formula  space group  system  functional  remark  formation enthalpy [eV]
Zr$_{6}$AuSn$_{2}$  P31m, #157  neutral antisite Au on the Sn sublattice, 27 atoms per supercell, pure elements as reference  PBEsol  -  0.99
YNiGa  Pnma, #62  neutral antisite Ni on the Y sublattice, 24 atoms per supercell, pure elements as reference  r2SCAN  -  2.59
Sc10Ga3Sb3  P-62m  neutral Sc-on-Ga antisite, 32-atom cell, from the pure elements  PET-OMat-S (machine-learned potential)  -  2.65
dimagnesium germanide (Mg$_{2}$Ge)  P31m, #157  neutral Ge vacancy (site 2 of 2), 27-atom host supercell, Ge-rich regime  HSE06  doubtful: it includes the strain energy of another functional's geometry  1.63
TiTa$_{2}$AlC$_{2}$  P6$_{3}$/mmc, #194  neutral Ta vacancy, 48 atoms per supercell, pure elements as reference  HSE06  doubtful: it includes the strain energy of another functional's geometry  4.64
ordered CoGe$_{0.625}$Si$_{0.375}$  R3, #146  neutral antisite Co on the Ge sublattice (site 3 of 3), 32 atoms per supercell, pure elements as reference  r2SCAN+rVV10  -  0.50
UPS  P4/nmm, #129  neutral antisite P on the S sublattice, 24 atoms per supercell, pure elements as reference  PBEsol  -  1.09
CrPO$_{5}$  Cc, #9  neutral O vacancy (site 1 of 5), 28 atoms per supercell, pure elements as reference  PBEsol  -  3.52
GaB2As2Sb  Cm  neutral As vacancy, 30-atom cell, from the pure elements  r2SCAN+SOC  doubtful: it includes the strain energy of another functional's geometry  0.46
Mg$_{2}$Zn$_{4}$S$_{5}$Te  P3, #143  neutral Zn vacancy (next to 4 S), 36 atoms per supercell, pure elements as reference  SevenNet-0 (machine-learned potential)  -  2.54
Ga$_{5}$AlN$_{5}$As  P3, #143  neutral N vacancy (site 3 of 3), 36 atoms per supercell, pure elements as reference  r2SCAN  -  3.22
Ca$_{2}$Pt$_{4}$NiGe$_{3}$  P$\bar{4}$m2, #115  neutral C in an interstitial position, 30 atoms per supercell, pure elements as reference  optB88-vdW  doubtful: it includes the strain energy of another functional's geometry  2.43